{"compound": "Cl5O3PS", "space_group": "P1", "method": "r²SCAN+D4", "energy relative to competing phases [meV per atom]": 152}